| Compound | Symmetry | System | Method | Remark | Result |
|---|---|---|---|---|---|
| HfO<sub>2</sub> (amorphous, bare surface) | - | C atom (in C3H9Si; bonded to 3 H and Si; C-Si 1.85 Å; one of 2 alike) of reacted SiMe3Cl (split into C3H9Si (on O) and Cl (on Hf)), coverage 0.84 per nm² | PBEsol ΔSCF on r2SCAN+rVV10 geometries | not checked against measurements; one small patch, and a learned potential made the glass; other products may be lower | C 1s binding energy shift relative to C bonded to 3 H and one Si in gas-phase SiMe3Cl -1.16 eV |
| oxygen vacancy in amorphous indium–scandium oxide (In:Sc atomic ratio 5:1) | - | - | hybrid DFT (HSE06) | a learned potential made the glass; not checked against measurements; the RPA puts such levels lower in energy; leaves out sites that trap nothing; at some sites another trap is over 1 eV lower | SD of the (+2/0) CTL over sites 0.50 eV; standard deviation over sites of the transition level ε(+2/0), including any exothermic hop at each charge 0.34 eV; standard deviation over sites of the +2/0 transition level, both charges at one site 0.30 eV |
| amorphous indium gallium oxide with an atomic In:Ga ratio of 1:5 | - | Ga atom (bonded to 4 O; 2.89 Å from the defect) at an O vacancy holding one H (charge -1; as H on metal; the missing O was bonded to 1 In and 2 Ga; nearest metals Ga at 1.6 Å, In at 1.7 Å, Ga at 2.2 Å, Ga at 3.3 Å and In at 3.4 Å) | DFT (r2SCAN) | such values missed their lab check; a learned potential made the glass; metals trap two of the electrons, and in HSE06 such forms are almost never as stable as charge +1; includes a lasting rearrangement of the glass | nuclear quadrupole coupling constant C_Q of ⁷¹Ga 7.1 MHz; quadrupolar asymmetry parameter η<sub>Q</sub> 0.84 |
| Ge dangling bond (backed by two Si and one Ge) with added SH near the interface of SiO2 on relaxed Si0.25Ge0.75(001) | - | 1.4 Å into the Si0.25Ge0.75 from interface 1 | HISS | one site in one model; the site was built around H, so may be tight; a lower structure may be missing; its depth differs with its charge; not checked against measurements | passivation reaction energy (negative if exothermic) exchanging atoms with orthorhombic S8 and H2 molecules (Fermi level at mid-gap of Si0.25Ge0.75) -0.82 eV; passivation ΔE (exothermic negative) for reaction with H<sub>2</sub>S giving off 1/2 H<sub>2</sub>, Fermi level at gap center of Si<sub>0.25</sub>Ge<sub>0.75</sub> -0.32 eV |
| Si–N bond cleavage by F⁻ in the silicon nitride cluster model Si(NH<sub>2</sub>)<sub>2</sub>(OH)-NHSiH<sub>3</sub> in aqueous solution | - | 4 further explicit waters, etchant at 1 mol/L, associative path | LC-ωPBE-D3(BJ)/SMD//B3LYP-D4 | this method missed its lab check; in ωB97M-V/SMD it lies below a neighboring minimum, so is no barrier from that side | Gibbs free energy change from the isolated reactants to the third transition state (coupled Si-N cleavage and H transfer) at 25 °C 58.9 kJ mol⁻¹ |
| α-cristobalite SiO<sub>2</sub>(101) surface with 4.9 single silanol groups per nm² | - | band of the Si-O stretch of OH bonded to Si (mixed with the bend of OH bonded to Si; motion of the slab's own bonds; the lower in wavenumber of 2 such; 2 modes per cell) at the reacting site before the step O-MoOCl3* + H2O → O-MoOCl2(OH)* + HCl (earlier: MoOCl4 binds at O-H and loses Cl as HCl), 1.6 nm² cell | DFT-PBEsol | such values missed their lab check in r2SCAN+rVV10; less sure, as it couples to atoms that were held | intensity-weighted band center in the harmonic approximation 863 cm^-1 |
| shorted metal-ferroelectric-metal structure of Pca2_1 Hf<sub>0.5</sub>Zr<sub>0.5</sub>O<sub>2</sub>(001) with Mo(110) as top and bottom electrodes | - | 8 cation planes thick, ordered alloy, bcc Mo strained to fit the film, abrupt single-domain model, polarization counted from cubic fluorite, polarized from bottom to top, with one added H atom between cation planes 7 and 8 from the bottom, one per 79 Å², neutral cell, planes counted from the interface that the polarization points away from | r2SCAN+rVV10 | not checked against measurements | Fermi-level density of states of cation layer 7 0.0075 per eV per cation; Fermi-level density of states of cation layer 8 0.16 per eV per cation |
| beta-silicon nitride | - | nearest-neighbor Si<sub>N</sub>–Ti<sub>Si</sub> pair, charge +2, spin 3/2, on the N site with 3 Si at a mean 1.74 Å, about Cs symmetry | r2SCAN on HSE06 geometries | the ground state is unsure | spin population summed over all N atoms 0.36 electrons; spin population summed over all Si atoms 0.50 electrons; spin population summed over all Ti atoms 2.13 electrons |
| ordered Mg<sub>0.5</sub>Zn<sub>0.5</sub>Se | P-4m2, No. 115 | point defect As<sub>i</sub>, an ordered alloy | r2SCAN+rVV10 with HSE06 band edges | a lower state may be missing | minimum stable charge q<sub>min</sub> -1 e |
| ordered Mg<sub>0.125</sub>Zn<sub>0.875</sub>Se | F-43m, No. 216 | point defect Sn<sub>Mg</sub>, an ordered alloy | DD-RSH-CAM | - | d<sub>NN</sub>(Sn–Se) at q = +2 2.53 Å; Δr(Sn) from the lattice site, q = +2 0.01 Å; d<sub>NN</sub>(Sn–Se) at q = 0 2.75 Å; Δr(Sn) from the lattice site, q = 0 0.70 Å |
| amorphous In-Ga-Zn oxide (In:Ga:Zn = 5:1:6) | - | Zn atom (bonded to 4 O; 2.15 Å from the defect) at an O vacancy holding one H (charge -1; as H on metal; the missing O was bonded to 4 Zn; nearest metals Zn at 1.8 Å, Zn at 1.9 Å, Zn at 2.1 Å, Zn at 2.1 Å and Ga at 3.5 Å) | DFT (r2SCAN) | such values missed their lab check; a learned potential made the glass; it may ionize in a larger cell; metals trap two of the electrons, and in HSE06 such forms are almost never as stable as charge +1 | ⁶⁷Zn NMR quadrupolar coupling parameter C_Q 35.7 MHz; quadrupolar asymmetry parameter η<sub>Q</sub> 0.15 |
| a single Co adatom on Ru(0001) with W in a quarter of its top layer | - | - | RPBE | not checked against measurements; the added element's arrangement is assumed | lowest hopping diffusion barrier 0.250 eV |
| SiH<sub>2</sub>I<sub>2</sub>* → SiHI<sub>2</sub>* + H* step on Si-terminated NbSi<sub>2</sub>(10-12) at a N(CH<sub>3</sub>)<sub>2</sub> precoverage of 3.9 nm⁻² | - | 1.53 nm² cell | rev-vdW-DF2 | this method missed its lab check on clean surfaces' barriers; the surface itself rearranges; the layer rearranges into a higher form than its reference, and a lower one may exist; any barrier to entering the layer is left out; only an estimate, as no saddle converged | transition-state level on the energy profile, with the gas-phase reactant as zero 0.16 eV |
| Rh substituting for one Si atom at a depth of 5.1 Å in Si-terminated PtSi(011) | - | axes b < a < c | rev-vdW-DF2 | this method missed its lab check on pure metals | substitution energy of Rh for Si relative to bulk Rh and bulk Si 1.63 eV |
| gaseous Fe(CO)3(py)⁺ | - | quartet, cation of: tricarbonyl(pyridine)iron | r2SCAN-D4//ωB97X-D3(BJ) | a ground state's spin is unsure | electronic spin-state splitting E<sub>doublet</sub> − E<sub>quartet</sub> -0.31 eV |
| gaseous Sn(iPr) | - | name: isopropyltin | binary-encounter-Bethe (BEB) theory on G0W0 levels//ωB97X-D3(BJ) | not checked against measurements | Maxwell-averaged electron ionisation rate coefficient ⟨σv⟩ at T<sub>e</sub> = 2 eV 1.6e-15 m³/s; Maxwell-averaged electron ionisation rate coefficient ⟨σv⟩ at T<sub>e</sub> = 3 eV 7.7e-15 m³/s; Maxwell-averaged electron ionisation rate coefficient ⟨σv⟩ at T<sub>e</sub> = 5 eV 3.3e-14 m³/s; Maxwell-averaged electron ionisation rate coefficient ⟨σv⟩ at T<sub>e</sub> = 10 eV 1.3e-13 m³/s |